Formula	Symmetry	Method	Volume [Å³ per atom]
Co4GeMn2W	I41/amd	r2SCAN meta-GGA	12.2